Computed values

Task: estimate the DFT (LDA) result for La-substituted polar orthorhombic HfO2 with La on 6.25% of cation sites, having compensating vacancies on 1.56% and uncompensated vacancies on 1.56% of its O sites (zero stress, single Hf30La2O62 SQS, homogeneous polarization switching via the tetragonal phase) (remark: not checked against measurements; the tetragonal structure is distorted).
Answer: ferroelectric switching energy barrier 72.0 meV per formula unit, reaction energy of polarization switching, E_final − E_initial, without dopant rearrangement 51.3 meV per formula unit and Psp (half the switching charge along c) 46.4 μC/cm²

Q: What does r2SCAN on r2SCAN+rVV10 geometries give for the reaction B-O + H2 → B-H + H-O of one molecule with one B-O bond in borosilicate glass (BSG) with 4 B atoms per 15 Si atoms (Si30B8O72 cell) (at a representative 1.36 Å B–O bond, attacked B coordinated by 3 O, leaving O by 1 B and 1 Si, B–O–Si angle 149°) (remark: not checked against measurements; the glass is a bond-switching model)?
A: The energy of the pre-reaction complex relative to the gas-phase molecule and the bare glass is 0.00 eV.

Task: estimate the DFT-HSE06 result for an N atom (bonded to 3 Si at 1.72 to 1.73 Å; 2.8 Å from the defect's centre; 3.5 Å into the amorphous Si3N4 from the interface at the Ga face (0001) of GaN) at an N vacancy (charge +3; 5.1 Å into the amorphous Si3N4 from the interface at the Ga face (0001) of GaN) in a stack of Si3N4/GaN system (polar GaN orientations) (remark: one small model of the interface; includes a wider rearrangement of the stack; a lower structure may be missing).
Answer: IAO atomic charge of nitrogen in the electronic ground state -1.11 e

Q: What does DFT-HSE06 give for a near-interfacial Si DB (three back bonds to C) with added S in a stack of SiO2 on {0001}-oriented 4H-SiC (0.8 Å deep in 4H-SiC, interface 1, Si-face (0001) 4H-SiC/SiO2) (remark: one site in one model; shallow levels aren't counted; a lower structure may be missing; the passivant also bonds to other atoms; its rebonding leaves an atom further out short of a bond; its depth differs with its charge)?
A: The thermodynamically stable charge state with EF at the 4H-SiC valence band maximum is 1 e and the defect charge state with the Fermi level at the conduction band edge of 4H-SiC is -1 e.

Q: What does TASK on r2SCAN geometries give for GaP (F-43m) with a substitutional tin concentration of 1.5×10²¹ cm⁻³ (6.25% of the gallium sublattice) (periodic neutral impurities, r2SCAN lattice of the undoped host, spin-orbit coupling neglected) (remark: not checked against measurements; the mass is rough, as the band is strongly mixed)?
A: The relative band velocity at EF (doped/undoped, with the dopant-array band-folding correction) is 0.97.

Task: estimate the DFT-r2SCAN result for an In atom (bonded to 5 O; 2.95 Å from the defect) at an O vacancy holding two H (charge 0; as two H on metals; the missing O was bonded to 2 In and 1 Zn; nearest metals Zn at 1.9 Å, In at 2.2 Å, In at 2.4 Å, Zn at 3.2 Å and In at 3.4 Å) in amorphous oxide of In and Zn in the atomic ratio 5:1 (remark: such values missed their lab check, which had only other elements; a learned potential made the glass; the structure isn't a minimum in HSE06).
Answer: ¹¹⁵In C_Q -155 MHz and electric-field-gradient (EFG) asymmetry η 0.89

Task: estimate the ωB97M-V/SMD//B3LYP-D4 with 12 explicit outer waters result for the aqueous equilibrium [Cu(NO3)2(H2O)2]⁻ + NO3⁻ ⇌ [Cu(NO3)3(H2O)]²⁻ + H2O (ligand, in any protonation state: nitrate) (remark: this method missed its lab check; the method's mean absolute error on like measurements is 2.5 log units).
Answer: log10 of the complex formation constant at 25 °C -0.8 and ΔrG° at 25 °C 4.7 kJ/mol

Task: estimate the r2SCAN ΔSCF on r2SCAN+rVV10 geometries result for a surface Rh atom (bonded to 9 Rh, and to C of the adsorbate; 0.1 Å above the adsorbate-free surface's top heavy atom) beside reacted RuCp2 (split into C5H5Ru (on Rh) and C5H5 (on Rh)) on adsorbate-free Rh(111) (adsorbed at a surface density of 1.01 × 10¹⁴ per cm²) (remark: its lab check passed, but had no case like this; other products may be lower).
Answer: EB(Rh 3d5/2) (EF = 0, calibrated to one experimental line) 307.06 eV, Rh 3d5/2 chemical shift referenced to the substrate's own Rh 3d5/2 line -0.16 eV, initial-state component of the Rh 3d5/2 binding energy shift with respect to the substrate line -0.37 eV and ΔBE_final(Rh 3d5/2) vs. substrate peak 0.21 eV

Q: What does HSE06 ΔSCF on r2SCAN geometries give for Hf on Al's site next to O on N's site in wurtzite AlN (space group P63mc) (charge -2, atom: Al with 1 O at 1.88 Å and 3 N at 1.95 to 1.97 Å, 1.9 Å from the defect) (remark: such values missed their lab check, which had only other elements)?
A: The EB(Al 2p) − EB(Al 2p, perfect crystal) is -1.41 eV.

Q: What does DLPNO-CCSD(T)/CBS//B3LYP-D4 plus ωB97M-V/SMD solvation give for the aqueous cleavage of the Si-Si bond of SiH3-SiH3 (a cluster model of silicon) by NH2O⁻ (3 further explicit waters, etchant at 1 mol/L, associative path) (remark: this method missed its lab check; in ωB97M-V/SMD it lies below a neighboring minimum, so is no barrier from that side; the vibrations don't confirm a saddle)?
A: The Gibbs energy of the second transition state relative to the separated reactants (Si-O forms and Si-Si breaks, 25 °C) is 39.1 kJ/mol.

Q: What does rev-vdW-DF2 give for the band of the skeletal bend at C bonded to O and W (mixed with the skeletal bend at W bonded to four C and four Ru; the higher in wavenumber of 2 such; 2 modes per cell) at the reacting site after the step W(CO)5* → W(CO)4* + CO* (earlier: W(CO)6 dissociates at its bond to CO) on bare Ru(0001) (1.0 nm² cell) (remark: not checked against measurements; the product may have lower forms)?
A: The out-of-plane IR intensity per cell is 2.2 km/mol.

Task: estimate the RPBE//r2SCAN+rVV10 result for the reaction CH4(g) + H* → CH3* + H2(g) (exchange with a surface group; the two bonds swap partners) at a surface C atom on 4H-SiC(000-1) with hydrogen surface termination (cell area 0.98 nm²) (remark: not checked against measurements).
Answer: initial-state adsorption energy ΔE_ads (negative if energetically favourable) 0.05 eV, E(separated products) − E(separated reactants) 1.11 eV, E(adsorbed products before desorption) − E(separated reactants) 1.13 eV and ΔE_des (gaseous product) -0.01 eV

Q: What does DD-RSH-CAM give for Bi on Mg's site in MgZn7Se8 (space group F-43m) (an ordered alloy) (remark: spin-orbit coupling matters here, and is left out)?
A: The charge-state transition level (+1/0) referenced to the VBM is 2.50 eV and the charge-state transition level (+1/0) under the CBM is 0.71 eV.

Q: What does binary-encounter-Bethe (BEB) theory on G0W0 levels//ωB97X-D3(BJ) give for gaseous W(NO) (name: nitrosyltungsten) (remark: not checked against measurements; a ground state's spin is unsure; spin-contaminated)?
A: The Maxwellian-averaged ionization rate coefficient at an electron temperature of 2 eV is 1.1e-15 m³/s, the Maxwellian-averaged ionization rate coefficient at an electron temperature of 3 eV is 5.8e-15 m³/s, the Maxwellian-averaged ionization rate coefficient at an electron temperature of 5 eV is 2.6e-14 m³/s and the Maxwellian-averaged ionization rate coefficient at an electron temperature of 10 eV is 9.9e-14 m³/s.

Task: estimate the optB88-vdW//rev-vdW-DF2 result for the surface reaction Si3H8(a) → SiH3SiH2(a) + SiH3(a) on Si-terminated TaSi2(10-12) with Br preadsorbed at 7.9 atoms nm⁻² (supercell area of 1.53 nm²) (remark: the same calculation in rev-vdW-DF2 missed its lab check on clean surfaces' barriers; the surface itself rearranges; an adsorbed state may be short-lived; it may split as it lands; the layer has a lower arrangement that the search missed; the layer rearranges into a higher form than its reference, and a lower one may exist; may include a further rebuilding of the surface; only an estimate, as no saddle converged).
Answer: ETS − EIS, with the adsorbed reactant as initial state 2.72 eV

Q: What does rev-vdW-DF2 give for the band of the O-H stretch of weakly hydrogen-bonded OH bonded to Si (the lower in wavenumber of 2 such; one mode per cell) at the reacting site after the step O-MoOCl3* + H → O-MoOCl2* + HCl (earlier: MoOCl4 binds at O-H and loses Cl as HCl) on (101) surface of α-cristobalite SiO2 with 4.9 Q³ silanols/nm² (1.6 nm² surface cell) (remark: the product may have lower forms)?
A: The average bond length for the stretching mode is 0.980 Å.

Q: What does r2SCAN+rVV10 with HSE06 band edges give for the point defect P_i in ordered Ga0.5Al0.5Sb (space group P-4m2, no. 115) (ordered phase of the alloy, optimal growth conditions for incorporation, P chemical potential -0.98 eV relative to its elemental reference) (remark: a lower state may be missing; not checked against measurements)?
A: The formation energy E_f of the defect with charge +1 for a Fermi level at the top of the valence band is 2.93 eV, the formation energy E_f of the defect with charge 0 for a Fermi level at the top of the valence band is 3.33 eV, the formation energy E_f of the defect with charge -1 for a Fermi level at the top of the valence band is 3.84 eV and the energy of defect formation with the Fermi level at the gap centre is 3.30 eV.

Q: What does DFT-PBEsol give for the band of the Hf-O stretch of OH bonded to Hf (mixed with the torsion of OH bonded to Hf; one mode per cell) at the reacting site before the step OH* + MeSO3H → O3SMe* + H2O on hydroxylated m-HfO2(-111) surface (OH coverage: 2.3 nm⁻² terminal, 2.3 nm⁻² bridging) (1.3 nm² surface cell) (remark: such values missed their lab check in r2SCAN+rVV10)?
A: The harmonic frequency is 508 1/cm.

Q: What does HSE06 ΔSCF on r2SCAN+rVV10 geometries give for a surface O atom (bonded to H and 2 Al, and to Mg of the adsorbate; level with the adsorbate-free surface's top heavy atom; one of 3 alike) beside intact adsorbed Mg(EtCp)2 on hydroxylated α-Al2O3(0001), with 15.3 bridging OH per nm² (coverage 0.73 per nm²) (remark: its lab check passed, but had no case like this; partly dissociated, with a bond stretched by over 18%)?
A: The O 1s binding energy (referenced to the vacuum level of the adsorbate-free surface, calibrated to one measured line) is 535.95 eV and the O 1s chemical shift referenced to the substrate's own O 1s line is 1.79 eV.

Q: What does HSE06+D3(BJ)//r2SCAN+rVV10 give for a single Au adatom on monolayer 1T-PtSe2 (remark: the same calculation in r2SCAN+rVV10 missed its lab check on metal adatoms; the program warned about an electronic state; may depend on the cell and k-mesh)?
A: The ΔE_ads from the free atom (negative = exothermic) is -1.388 eV.

Q: What does ωB97X-D3(BJ) give for the transition state of the gas-phase oxidative addition Ir(C2H4)(acac) + CH3OH → IrH(C2H4)(CH3O)(acac) (singlet path; acac: acetylacetonate)?
A: The interatomic distance R(O-H) of the cleaving bond is 1.40 Å, the Mayer bond order of the breaking O–H bond is 0.30, the d(Ir–O) of the forming bond is 2.07 Å, the Ir–O Mayer bond order (forming bond) is 0.58, the d(Ir–H) of the forming bond is 1.59 Å and the Ir–H Mayer bond order (forming bond) is 0.70.

Task: estimate the HSE06 band edges on the r2SCAN+rVV10 line-up result for a shorted capacitor of polar (Pca21) ZrO2 (001) between N-ended HfN(111) electrodes (8 cation planes thick, rock-salt HfN strained to fit the film, abrupt single-domain model, polarization counted from cubic fluorite) (remark: this method missed its lab check; an electrode reconstructed).
Answer: electron barrier Φe at the interface with negative bound polarization charge 2.40 eV, electron Schottky barrier height with polarization pointing toward the interface 2.46 eV, p-type Schottky barrier with polarisation pointing away from the interface 3.15 eV and φBp at the interface where P points from the film into the electrode 3.09 eV

Q: What does HSE06 on r2SCAN geometries give for an In atom (bonded to 6 O; to 7 O without the defect; 2.39 Å from the defect) at an O vacancy (charge +2; the missing O was bonded to 2 In and 1 Ga; nearest metals Ga at 2.1 Å, In at 2.4 Å, In at 2.4 Å, Zn at 2.9 Å and In at 3.5 Å) in non-crystalline In–Ga–Zn oxide with [In]:[Ga]:[Zn] = 10:1:1 (remark: such values missed their lab check, which had only other elements; a learned potential made the glass; the sign means little, as η is near 1)?
A: The ¹¹⁵In C_Q is -219 MHz.

Q: What does G0W0@ωB97X-D3(BJ)//ωB97X-D3(BJ) give for gaseous [ZnCl2]2 (name: zinc dichloride dimer)?
A: The BE of occupied level 1 (levels counted from the highest, degeneracies grouped) is 11.5 eV.